r²SCAN, of the electrons alone run on monoclinic TeCl (C2/m) finished: refractive index anisotropy (Δn) = 0.989, refractive index = 2.826
r²SCAN, of the electrons alone, at long wavelengths run on K2SeBr2Cl4 (I4/m) finished: refractive index anisotropy (Δn) = 0.135, refractive index = 1.948